{"formula": "Hf3N8Nb4Zr", "sg": "P-6m2", "xc": "r²SCAN", "calculated band gap E_g [eV]": 0.00}
{"formula": "orthorhombic tridymite (SiO2)", "sg": "C2221", "case": "(110) surface, 13.2 Å film", "xc": "PBE", "mean nearest-neighbor separation [Å]": 1.592, "z_max − z_min of the slab's atomic positions [Å]": 12.05, "smallest interatomic separation [Å]": 1.536}